{"formula": "Ba in place of Pb at the head-to-tail 90° domain wall on (101) in tetragonal PbTiO3", "case": "charge 0, defect at (0, 0, 0) of the non-polar parent's cell, one defect per 89 Å² of wall", "xc": "HSE06 on r²SCAN+rVV10 geometries", "remark": "not checked against measurements", "domain-wall binding energy of the defect (positive = bound) [eV]": 0.074, "unsigned energy difference of the defect between the two domains [eV]": 0.002}
{"formula": "N-doped 180° (010) domain wall (N on the O site) in the polar orthorhombic Pca2_1 phase of HfO2", "case": "with the tetragonal pattern kept and the polar layers in register, at -2% biaxial strain across the polar axis, charge -1, defect at (0.25, 0.75, 0.25) of the non-polar parent's cell, 3-fold O site, one defect per 52 Å² of wall", "xc": "HSE06 on r²SCAN+rVV10 geometries", "remark": "not checked against measurements; the wall slides freely from some places; the wall is held partway through a step, so it depends on the defects' spacing; uncorrected for its images' field, which can attract the wall", "domain-wall binding energy of the defect (positive = bound) [eV]": 0.404}
{"formula": "La-doped 180° (010) domain wall (La on the Hf site) in the polar orthorhombic Pca2_1 phase of HfO2", "case": "tetragonal pattern kept, polar layers in register, +1% biaxial strain across the polar axis, charge -1, defect at (0, 0, 0) of the non-polar parent cell, one defect per 53 Å² of wall", "xc": "r²SCAN+rVV10", "remark": "not checked against measurements; uncorrected for its images' field, which can attract the wall", "domain-wall binding energy of the defect (positive = bound) [eV]": 0.246, "unsigned energy difference of the defect between the two domains [eV]": 0.000}
{"formula": "Si-doped 180° (010) domain wall (Si on the Hf site) in the polar orthorhombic Pca2_1 phase of HfO2", "case": "tetragonal pattern kept, polar layers in register, -2% biaxial strain across the polar axis, charge 0, defect at (0, 0, 0) of the non-polar parent cell, one defect per 52 Å² of wall", "xc": "LDA on r²SCAN+rVV10 geometries", "remark": "not checked against measurements; the wall slides freely from some places; the wall is held partway through a step, so it depends on the defects' spacing", "domain-wall binding energy of the defect (positive = bound) [eV]": 0.721}
{"formula": "a vacancy of O at the 180° domain wall on (010) in polar orthorhombic (Pca21) HfO2", "case": "with the tetragonal pattern reversed and the polar layers in register, which is locally Pbca, at +1% biaxial strain across the polar axis, charge +2, defect at (0.25, 0.75, 0.25) of the non-polar parent's cell, 3-fold O site, one defect per 53 Å² of wall", "xc": "PBEsol on r²SCAN+rVV10 geometries", "remark": "not checked against measurements; uncorrected for its images' field, which can attract the wall", "domain-wall binding energy of the defect (positive = bound) [eV]": -0.001, "unsigned energy difference of the defect between the two domains [eV]": 0.000}
{"formula": "Mg-doped 180° (100) domain wall (Mg on the Hf site) in the polar orthorhombic Pca2_1 phase of HfO2", "case": "tetragonal-reversed, polar-in-register wall, charge -2, position (0, 0, 0) of the non-polar parent unit cell, one defect every 51 Å² of wall", "xc": "r²SCAN+rVV10", "remark": "not checked against measurements; uncorrected for its images' field, which can attract the wall", "domain-wall binding energy of the defect (positive = bound) [eV]": 0.288, "unsigned energy difference of the defect between the two domains [eV]": 0.001}
{"formula": "Y on the Zn site at the 180° domain boundary on the (21-30) plane in wurtzite ZnO", "case": "IDB*, kink density 1 per 2.5 cells, wall displacement via kink migration, charge +1, wall coverage one defect per 89 Å²", "xc": "r²SCAN+rVV10", "remark": "not checked against measurements; uncorrected for its images' field, which can attract the wall", "domain-wall binding energy of the defect (positive = bound) [eV]": 0.152, "unsigned energy difference of the defect between the two domains [eV]": 0.000}
{"formula": "N-doped 180° (010) domain wall (N on the O site) in the polar orthorhombic Pca2_1 phase of Hf0.5Zr0.5O2", "case": "with the tetragonal pattern kept and the polar layers in register, cations ordered in planes that alternate along c, at -1% biaxial strain across the polar axis, charge -1, defect at (0.25, 0.75, 0.25) of the non-polar parent's cell, 3-fold O site, one defect per 53 Å² of wall", "xc": "PBEsol on r²SCAN+rVV10 geometries", "remark": "not checked against measurements; the wall slides freely from some places; the wall is held partway through a step, so it depends on the defects' spacing; uncorrected for its images' field, which can attract the wall", "domain-wall binding energy of the defect (positive = bound) [eV]": 0.383}
{"formula": "F on the N site at the 180° domain boundary on the (21-30) plane in wurtzite GaN", "case": "IDB*, kink density 1 per 2.5 cells, wall displacement via kink migration, charge +2, wall coverage one defect per 87 Å²", "xc": "PBEsol on r²SCAN+rVV10 geometries", "remark": "not checked against measurements; uncorrected for its images' field, which can attract the wall", "domain-wall binding energy of the defect (positive = bound) [eV]": 0.339, "unsigned energy difference of the defect between the two domains [eV]": 0.000}
{"formula": "proton bound to O at the head-to-tail 90° domain wall on (101) in tetragonal PbTiO3", "case": "+1 charge state, defect on the (0, 0.5, 0.5) site of the nonpolar parent phase's unit cell, one defect for every 89 Å² of wall", "xc": "LDA on r²SCAN+rVV10 geometries", "remark": "not checked against measurements; the periodic cell distorts the wall's potential step; uncorrected for its images' field, which can attract the wall", "domain-wall binding energy of the defect (positive = bound) [eV]": 0.063, "unsigned energy difference of the defect between the two domains [eV]": 0.021}